First-principles data

[LAK] monoclinic HfTiVN₃ (C2, no. 5): density of states N(E) averaged over approximately EF ± 0.4 eV = 0.365 states/eV per atom, spin polarisation near the Fermi level = 5.87 %, maximum local spin moment = 1.881 μ_B